Calculated properties

| Compound | Symmetry | Case | Theory | Formation energy [eV] |
|---|---|---|---|---|
| TaNbN2 | P-6m2, hexagonal | neutral point defect V_N (next to 6 Ta), 32 atoms per supercell, pure elements as reference | PET-OMAD-S (machine-learned potential) | 4.3 |